DFT results

When an O atom (bonded to 4 Zn; 3.43 Å from the defect) at interstitial H (charge +1; as a hydroxyl; nearest metals Ga at 2.4 Å, Zn at 2.4 Å, Zn at 2.5 Å, Zn at 2.9 Å and Zn at 3.0 Å) in amorphous gallium-zinc oxide (1:2 Ga:Zn) is calculated with HSE06 on r²SCAN geometries (remark: such values missed their lab check; a learned potential made the glass; includes a lasting rearrangement of the glass; the sign means little, as η is near 1), the ¹⁷O NMR quadrupolar coupling parameter C_Q is -1.49 MHz.
When an O atom (bonded to 1 In and 2 Ga; 2.95 Å from the defect) at an O vacancy (charge +2; the missing O was bonded to 2 In and 1 Ga; nearest metals Ga at 2.3 Å, In at 2.5 Å, Zn at 2.6 Å, In at 2.9 Å and Zn at 3.2 Å) in amorphous InGaZnO$_4$ generated with a cooling rate of 3 K/ps is calculated with HSE06 on r²SCAN geometries (remark: such values missed their lab check; a learned potential made the glass; includes a lasting rearrangement of the glass), the ¹⁷O NMR quadrupolar coupling parameter C_Q is 5.30 MHz.
We ran HSE06 on r²SCAN geometries on an O atom (bonded to 2 Ga and 1 Zn; 2.92 Å from the defect) at an O vacancy (charge 0; the missing O was bonded to 2 Ga and 2 Zn; nearest metals Ga at 1.2 Å, Ga at 1.6 Å, Zn at 2.4 Å, Zn at 2.4 Å and Zn at 3.4 Å) in amorphous gallium-zinc oxide (1:1 Ga:Zn) (remark: such values missed their lab check; a learned potential made the glass) and found that its ¹⁷O NMR quadrupolar coupling parameter C_Q is 5.46 MHz.
When an O atom (bonded to 4 In at 2.02 to 2.52 Å) in amorphous In-Ga-Zn-O (In:Ga:Zn = 4:1:1) (quenched structure 6, no defects) is calculated with HSE06 on r²SCAN geometries (remark: such values missed their lab check; a learned potential made the glass; the sign means little, as η is near 1), the ¹⁷O NMR quadrupolar coupling parameter C_Q is 3.07 MHz.
When an O atom (bonded to 2 Ga and 1 Zn at 1.86 to 1.89 Å) in amorphous gallium-zinc oxide (5:1 Ga:Zn) (quenched structure 5, no defects) is calculated with r²SCAN (remark: such values missed their lab check; a learned potential made the glass), the ¹⁷O NMR quadrupolar coupling parameter C_Q is 5.20 MHz and the electric field gradient asymmetry parameter is 0.83.
When an O atom (bonded to 4 In at 2.10 to 2.30 Å) in amorphous-phase In$_2$O$_3$ (quenched structure 6, no defects) is calculated with HSE06 on r²SCAN geometries (remark: such values missed their lab check; a learned potential made the glass), the ¹⁷O NMR quadrupolar coupling parameter C_Q is 2.65 MHz.
We ran HSE06 on r²SCAN geometries on an O atom (bonded to 1 In and 2 Ga at 1.81 to 2.11 Å) in amorphous indium-gallium oxide (1:5 In:Ga) (quenched structure 3, no defects) (remark: such values missed their lab check; a learned potential made the glass) and found that its ¹⁷O NMR quadrupolar coupling parameter C_Q is 5.23 MHz.
We ran LAK on r²SCAN geometries on an O atom (of a hydroxyl; neighbours In at 2.17 Å (which has 5 O), In at 2.37 Å (6 O), In at 2.55 Å (6 O); H at 0.993 Å; 0.99 Å from the defect) at interstitial H (charge +1; as a hydroxyl; nearest metals In at 2.4 Å, Zn at 2.6 Å, In at 2.6 Å, In at 2.9 Å and Ga at 3.0 Å) in amorphous In-Ga-Zn-O (In:Ga:Zn = 3:1:1) (remark: such values missed their lab check; a learned potential made the glass) and found that its ¹⁷O NMR quadrupolar coupling parameter C_Q is 5.32 MHz and its electric field gradient asymmetry parameter is 0.87.
When an O atom (bonded to 2 In and 2 Ga; 3.25 Å from the defect) at an O vacancy (charge 0; the missing O was bonded to 1 In and 2 Ga; nearest metals In at 1.7 Å, Ga at 1.8 Å, Ga at 2.8 Å, Ga at 3.1 Å and In at 3.3 Å) in amorphous indium-gallium oxide (1:2 In:Ga) is calculated with HSE06 on r²SCAN geometries (remark: such values missed their lab check; a learned potential made the glass; includes a lasting rearrangement of the glass), the ¹⁷O NMR quadrupolar coupling parameter C_Q is -2.85 MHz.
When an O atom (bonded to 3 In and 2 Zn; to 3 In and 1 Zn without the defect; 3.14 Å from the defect) at an O vacancy (charge +2; the missing O was bonded to 2 In and 2 Zn; nearest metals Zn at 1.8 Å, In at 2.6 Å, Zn at 2.6 Å, In at 2.7 Å and In at 3.4 Å) in amorphous In-Ga-Zn oxide (In:Ga:Zn = 2:1:3) is calculated with r²SCAN (remark: such values missed their lab check; a learned potential made the glass; includes a lasting rearrangement of the glass), the ¹⁷O NMR quadrupolar coupling parameter C_Q is -1.73 MHz and the electric field gradient asymmetry parameter is 0.49.
We ran LAK on r²SCAN geometries on an O atom (bonded to 2 In and 1 Ga; 2.80 Å from the defect) at interstitial H (charge +1; as a hydroxyl; nearest metals In at 2.6 Å, In at 2.6 Å, Ga at 2.6 Å, Ga at 2.7 Å and In at 3.0 Å) in amorphous In-Ga-Zn oxide (In:Ga:Zn = 3:2:1) (remark: such values missed their lab check; a learned potential made the glass) and found that its ¹⁷O NMR quadrupolar coupling parameter C_Q is 4.88 MHz.
When an O atom (bonded to 2 In and 1 Ga at 1.84 to 2.14 Å) in amorphous In-Ga oxide (In:Ga = 3:1) (defect-free, quenched sample 8) is calculated with HSE06 on r²SCAN geometries (remark: such values missed their lab check; a learned potential made the glass), the ¹⁷O NMR quadrupolar coupling parameter C_Q is 6.46 MHz.
When an O atom (bonded to 4 Zn; 3.57 Å from the defect) at an O vacancy (charge 0; the missing O was bonded to 1 Ga and 3 Zn; nearest metals Zn at 1.5 Å, Ga at 1.6 Å, Zn at 2.0 Å, Zn at 2.7 Å and Zn at 3.5 Å) in amorphous In-Ga-Zn-O (In:Ga:Zn = 1:3:6) is calculated with r²SCAN (remark: such values missed their lab check; a learned potential made the glass), the ¹⁷O NMR quadrupolar coupling parameter C_Q is -1.92 MHz and the electric field gradient asymmetry parameter is 0.37.
We ran HSE06 on r²SCAN geometries on an O atom (bonded to 3 In at 2.07 to 2.24 Å) in amorphous indium-gallium oxide (2:1 In:Ga) (quenched structure 5, no defects) (remark: such values missed their lab check; a learned potential made the glass; the sign means little, as η is near 1) and found that its ¹⁷O NMR quadrupolar coupling parameter C_Q is -5.46 MHz.
We ran LAK on r²SCAN geometries on an O atom (bonded to 3 Ga; 1.82 Å from the defect) at an O vacancy (charge +2; the missing O was bonded to 3 Ga; nearest metals Ga at 1.7 Å, Ga at 2.1 Å, Ga at 2.8 Å, Ga at 3.1 Å and Ga at 3.6 Å) in amorphous-phase Ga$_2$O$_3$ (remark: such values missed their lab check; a learned potential made the glass; includes a lasting rearrangement of the glass) and found that its ¹⁷O NMR quadrupolar coupling parameter C_Q is 6.25 MHz.
When an O atom (bonded to 3 In and 1 Zn; 2.86 Å from the defect) at an O vacancy with one H 2.8 Å away (charge -1; as H on metal; the missing O was bonded to 1 In, 1 Ga and 2 Zn; the metals nearest to the vacant site are Ga at 1.5 Å, In at 1.8 Å, Zn at 2.7 Å, Zn at 2.9 Å and Zn at 3.0 Å) in amorphous In-Ga-Zn oxide (In:Ga:Zn = 3:1:2) is calculated with HSE06 on r²SCAN geometries (remark: such values missed their lab check; a learned potential made the glass; it may ionize in a larger cell; metals trap two of the electrons, and in HSE06 such forms are almost never as stable as charge +1), the ¹⁷O NMR quadrupolar coupling parameter C_Q is 2.59 MHz.